DFT results

La₂IrRu₂Ni (C2/m) was studied in LAK (remark: doubtful: it includes the strain energy of another functional's geometry), where its energy relative to the composition-weighted average of La₂Ru₃Ni and La₂Ir₃Ni in their R-3m forms equals -8.625 meV/atom.

Within DFT-r2SCAN, the (001) surface of BaSO4 (Pnma) (3.6 Å film) is found to have a VBM depth below vacuum of 6.67 eV.

The (001) surface of YNiIn2 (Cmcm) (10.9 Å film) was studied in mBEEF, where its DOS within ~0.2 eV of EF equals 0.753 states/eV per atom.

Ba₆Ni₂SiO₇ (P1) (two dopants in close proximity) was studied in r2SCAN0, where its calculated width of the largest electronic gap close to EF equals 2.450 eV, its calculated HOMO-LUMO gap equals 2.450 eV, its total spin magnetic moment of the cell equals 6 μ_B and its largest on-site spin moment equals 1.638 μ_B.

Ge₂Si₂C (Cm) was studied in DFT (LDA) (remark: doubtful: it includes the strain energy of another functional's geometry), where its formation energy per atom equals 0.29 eV atom⁻¹.

A N substitutional on O (N_{O}) (site 2 of 2) in KH₄MnO₂Cl₃ (P-1) (1-in-8 replacement) was studied in DFT-HSE06, where its calculated width of the largest electronic gap close to EF equals 2.475 eV, its calculated HOMO-LUMO gap equals 2.475 eV, its total spin magnetic moment of the cell equals 19 μ_B and its largest on-site spin moment equals 4.423 μ_B.

Within DFT-r2SCAN, Ba3Zn2Pb4 (C2/m) is found to have a volume per atom of 34.7 A^3/atom.

The neutral W vacancy (V_{W}) in Ti₂WNi (P4/mmm) (32-atom supercell) was studied in DFT-HSE06, where its DOS within ~0.4 eV of EF equals 0.661 states/eV per atom.

The neutral S vacancy (V_{S}) (site 5 of 6) in CdZn₅S₆ (Cm) (24-atom supercell, elemental reference states) was studied in PBEsol+D3(BJ) (remark: doubtful: it includes the strain energy of another functional's geometry), where its ΔEf equals 3.81 eV.

A Cu substitutional on Ti (Cu_{Ti}) in TiPd₂ (I4/mmm) (1-in-9 replacement) was studied in DFT-r2SCAN, where its ΔE_sub equals 1.72 eV.

A neutral Mn-on-Rh antisite (Mn_{Rh}) (next to 6 Ga and 2 Mn) in MnRh₃Ga₂ (P-3m1) (36-atom supercell, elemental reference states) was studied in DFT-r2SCAN (remark: doubtful: it includes the strain energy of another functional's geometry), where its ΔEf equals 1.08 eV.

Within AM05, ordered Cs₀.₅K₀.₅CdP (C2/m) is found to have a harmonic mean of the directional hole effective masses of 0.087 m0.

Within DFT-PBEsol, a neutral P-on-As antisite (P_{As}) (site 1 of 2) in ordered GaP₀.₇₅As₀.₂₅ (R3m) (48-atom supercell, elemental reference states) is found to have a ΔEf of -0.25 eV.

CsI2 (C2/m) was studied in PET-OMAD-S (machine-learned potential), where its compression modulus equals 8 GPa.

The neutral Sn vacancy (V_{Sn}) (11-fold site) in Ca₂Pd₃Sn₂ (R3m) (28-atom supercell) was studied in HSE12, where its DOS within ~0.4 eV of EF equals 0.361 states/eV per atom.

A Se substitutional on I (Se_{I}) in AgFeI₄ (I-4) (dopant: Se, 25%) was studied in DFT-HSE06 (remark: not the ground state), where its calculated width of the largest electronic gap close to EF equals 0.368 eV, its calculated HOMO-LUMO gap equals 0.000 eV, its total spin magnetic moment of the cell equals 4 μ_B and its largest on-site spin moment equals 3.685 μ_B.